First-principles data

Within r²SCAN, Sn-site Bi (Bi(Sn)) in SnCdO3 [P21/m] (1 out of 6) is found to have a lattice parameter a of 5.861 Å, a b-axis length of 3.308 Å, a c-axis lattice parameter of 8.368 Å, an avg. dopant–NN distance (6 neighbors) of 2.237 Å and a ΔV_atom/V_atom of 2.392 %. A (110)-oriented surface of Pt2CoFe [Pmmm] (film thickness 6.5 Å) was studied in GGA-PBEsol, where its specific surface energy equals 2.05 J m⁻². Within HSE, Pt-site Co (Co(Pt)) in PtIrTiMg [I-4m2] (1 out of 8) is found to have an energy of substitution of 2.05 eV. A neutral P interstitial in GaAl6PAs6 [R3m] (42-atom cell, from the pure elements) was studied in MS1 (remark: doubtful: it includes the strain energy of another functional's geometry), where its ΔE_f equals 2.96 eV. Mg3Nb2O7F [Cm] (middle pair) was studied in GGA-PBEsol, where its computed largest energy gap near the Fermi level equals 2.839 eV and its computed energy separation between the highest filled and lowest empty states equals 0.000 eV. The (100) surface of Y2Co2Zn [Immm] (4.0 Å film) was studied in HSE (remark: doubtful: it includes the strain energy of another functional's geometry), where its specific surface energy equals 1.24 J m⁻². A neutral H interstitial (H(i)) in Sc2YS3 [P-3m1] (supercell size: 24 atoms) was studied in HSE, where its D(E) averaged from about 0.4 eV below to about 0.4 eV above E_F equals 0.392 states/eV per atom. Within GGA-PBEsol, Ru-site As (As(Ru)) in CsCl-type RuSi [Pm-3m] (1 out of 16) is found to have an energy of substitution of 4.77 eV. A (100)-oriented surface of AgMoZr6 [C2/m] (film thickness 7.0 Å) was studied in HSE, where its computed electronic band gap equals 0.00 eV. Within r²SCAN, neutral Ta on the Fe site (Ta(Fe)) in langasite Ba3Fe3Si2TaO14 (supercell size: 46 atoms) (remark: not the ground state) is found to have a total spin moment m_s of the cell of 23 μB and a max. atomic spin moment m_s of 3.867 μB. PuAs [Fm-3m] was studied in r²SCAN, where its computed electronic band gap equals 0.00 eV. The (010) surface of CaMg3Zn [P21/m] (4.3 Å film) was studied in r²SCAN, where its mean nearest-neighbour distance equals 2.801 Å, its separation of the film's two opposite outermost atomic planes equals 2.091 Å and its shortest interatomic distance d_min equals 2.721 Å. Within r²SCAN, LaNa3Cl6 [R-3] is found to have a computed min. direct gap of 5.170 eV. Si-site Ir (Ir(Si)) in β-cristobalite SiO2 [I-42d] (Ir doping level: 12.5%) was studied in Hartree-Fock, where its computed largest energy gap near the Fermi level equals 12.08 eV and its computed energy separation between the highest filled and lowest empty states equals 12.08 eV. In the lab, undoped SiO2 (phase not stated) shows a band gap of 8.8 eV (approximate value). The (100) surface of TeSe5 [C2] (5.3 Å film) was studied in HSE06@PBE, where its ionization potential equals 6.10 eV. Within HSE, a neutral Ir vacancy (site 1 of 2) in BaIr [P63/mmc] (32-atom cell, Ir-rich) (remark: doubtful: it includes the strain energy of another functional's geometry) is found to have a ΔE_f of 1.04 eV.